{"compound": "Ni-Pd-Hg compound NiPd6Hg5", "space_group": "P4/mmm", "method": "r²SCAN", "crystal density [g/cc]": 14.09, "energy relative to competing phases [meV atom⁻¹]": 27, "cohesive energy of the solid [eV/atom]": 2.81, "N(EF) [per eV per atom]": 0.33}
{"compound": "NiSn2O5 (nickel tin oxide)", "space_group": "Pm", "method": "r2SCAN+U+rVV10", "ΔHf [eV/atom]": -1.7}
{"compound": "MgCoAl", "space_group": "Imma", "system": "double counting: fixed, bands: r2scan, kelvin: 600", "method": "r2SCAN+DMFT at 600 K with a fixed double counting, paramagnetic", "DMFT spectral gap in the paramagnetic state [eV]": 0.0, "largest long-lived local moment along one axis in paramagnetic DMFT [μ_B]": 0.40, "largest single-axis instantaneous local moment from dynamical mean-field theory [μ_B]": 1.34}
{"compound": "Sr3ScInSb4 (strontium scandium indium antimonide)", "space_group": "C2/m", "method": "r²SCAN", "net spin moment [μB/atom]": 0.0}
{"compound": "Cu2HfO3 (copper hafnium oxide)", "space_group": "R3c", "method": "r²SCAN", "volume per atom [A^3/atom]": 13}
{"compound": "CaTlInSb2 (calcium thallium indium antimonide)", "space_group": "R-3m", "system": "(0001) face", "method": "r2SCAN+rVV10", "surface energy σ [J m⁻²]": 0.4}
{"compound": "Nb3SbS6", "space_group": "P-1", "method": "r2SCAN+rVV10", "crystal density [g/cc]": 4.72, "energy relative to competing phases [meV atom⁻¹]": 8, "cohesive energy of the solid [eV/atom]": 5.28, "N(EF) [per eV per atom]": 0.31}
{"compound": "stannite Ag2CdGeSe4", "space_group": "I-42m", "method": "r2SCAN+rVV10", "ΔHf [eV/atom]": -0.3}
{"compound": "Zr2ZnN (zirconium zinc nitride)", "space_group": "Cmcm", "system": "(001) face", "method": "r²SCAN", "E_vac − EF [eV]": 3.4}
{"compound": "Al3O4 (aluminum oxide)", "space_group": "C2/c", "method": "r²SCAN", "crystal density [g/cc]": 3.67, "energy relative to competing phases [meV atom⁻¹]": 63, "cohesive energy of the solid [eV/atom]": 6.25, "N(EF) [per eV per atom]": 0.03}
{"compound": "Cr2GeTe3", "space_group": "P21/m", "method": "r2SCAN+rVV10", "ΔHf [eV/atom]": -0.4}
{"compound": "Sb4As2Te3", "space_group": "P3m1", "method": "r2SCAN+rVV10", "ΔHf [eV/atom]": 0.0}
{"compound": "cristobalite-type BPO4", "space_group": "I-4", "method": "G0W0@r2SCAN", "calculated smallest vertical QP gap minus fundamental QP gap (G₀W₀ without e–h interaction) [eV]": 0.22}
{"compound": "Zr2AgSi", "space_group": "P-1", "method": "r²SCAN", "crystal density [g/cc]": 6.98, "energy relative to competing phases [meV atom⁻¹]": 38, "cohesive energy of the solid [eV/atom]": 5.31, "N(EF) [per eV per atom]": 0.45}
{"compound": "MnGaSi (manganese gallium silicide)", "space_group": "P4/mmm", "system": "nonmagnetic calculation", "method": "r²SCAN", "volume per atom [A^3/atom]": 13}
{"compound": "L12 CoNi3", "space_group": "Pm-3m", "method": "r²SCAN", "shear modulus [GPa]": 92, "Young modulus [GPa]": 241}
{"compound": "NiSc2SbO6", "space_group": "P6_3/m", "method": "r2SCAN+U+rVV10", "remark": "the magnetic order is undecided", "maximum on-site magnetic moment [μ_B]": 0.96, "saturation magnetization [T]": 0.03, "energy of the lowest non-ferromagnetic order relative to the ferromagnetic state [meV per magnetic atom]": -6}
{"compound": "MnSi2", "space_group": "Cmce", "method": "r²SCAN", "B0 [GPa]": 146}
{"compound": "Co7H (cobalt hydride)", "space_group": "R-3m", "method": "r²SCAN", "volume per atom [A^3/atom]": 10}
{"compound": "Co-Zn compound Co2Zn", "space_group": "P-3m1", "system": "(01-13) face", "method": "r2SCAN+rVV10", "E_vac − EF [eV]": 4.5}
{"compound": "CaC2-II", "space_group": "C2/c", "method": "r2SCAN+rVV10", "shear modulus [GPa]": 20, "Young modulus [GPa]": 54}
{"compound": "FeScRuO5 (iron scandium ruthenium oxide)", "space_group": "Cmc2_1", "method": "r2SCAN+U", "maximum on-site magnetic moment [μ_B]": 3.87, "saturation magnetization [T]": 0.00, "energy of the lowest non-ferromagnetic order relative to the ferromagnetic state [meV per magnetic atom]": -73}
{"compound": "Ti15MnC10 (titanium manganese carbide)", "space_group": "R3m", "method": "r²SCAN", "volume per atom [A^3/atom]": 12}
{"compound": "Sc2Ir5Si2B", "space_group": "P4/mbm", "method": "r²SCAN", "crystal density [g/cc]": 12.95, "cohesive energy of the solid [eV/atom]": 6.59, "N(EF) [per eV per atom]": 0.207}
{"compound": "Ac4Fe4NiGe7 (actinium iron nickel germanide)", "space_group": "Cm", "method": "r²SCAN", "shear modulus [GPa]": 48, "Young modulus [GPa]": 119}
{"compound": "Cr-Mn-Al compound Cr3MnAl2", "space_group": "P4mm", "method": "r²SCAN", "crystal density [g/cc]": 5.37, "cohesive energy of the solid [eV/atom]": 3.63, "N(EF) [per eV per atom]": 0.436}
{"compound": "LaSc(BH4)6", "space_group": "Fm-3", "method": "r2SCANh", "volume per atom [A^3/atom]": 10}
{"compound": "Co4Rh", "space_group": "I4/m", "system": "double counting: fixed, bands: pbesol, kelvin: 600", "method": "PBEsol+DMFT at 600 K with a fixed double counting, paramagnetic", "DMFT spectral gap in the paramagnetic state [eV]": 0.0, "m*/m_band (DMFT)": 2.17, "γ_DMFT per f.u. [mJ/(mol K²)]": 59.3, "largest long-lived local moment along one axis in paramagnetic DMFT [μ_B]": 0.79, "largest single-axis instantaneous local moment from dynamical mean-field theory [μ_B]": 1.65}
{"compound": "La3Sc2AlO9 (lanthanum scandium aluminum oxide)", "space_group": "C2/c", "method": "r²SCAN", "ΔHf [eV/atom]": -3.7}
{"compound": "Ir3TaO8", "space_group": "Immm", "method": "r²SCAN", "volume per atom [A^3/atom]": 11}
{"compound": "SbI2Cl7", "space_group": "P-1", "method": "G0W0@r2SCAN (with r2SCAN's spin-orbit coupling added)", "calculated direct bandgap Eg,dir (G0W0 with SOC) [eV]": 2.82, "calculated energy difference between the lowest direct and fundamental quasiparticle gaps (G₀W₀ including spin–orbit coupling) [eV]": 0.00}
{"compound": "Zr5Al3C2 (zirconium aluminum carbide)", "space_group": "Pmmn", "method": "r²SCAN", "volume per atom [A^3/atom]": 17}